Hf15SiO32 in P1 was studied in r²SCAN shifted to the HSE06 gap, where its real part of the refractive index at 589 nm with the electric field 43° off the a axis equals 2.05, its refractive index (589 nm, 41° from c) equals 2.10 and its refractive index (589 nm, 49° from c) equals 2.11.
Ba2MgAl2Sb4 in C2/m, No. 12 was studied in r²SCAN+rVV10 shifted to the HSE06 gap, where its refractive index (589 nm, 42° from c) equals 3.89, its real part of the refractive index for E ∥ b at 589 nm equals 3.84 and its real part of the refractive index at 589 nm with the electric field 22° off the a axis equals 4.18.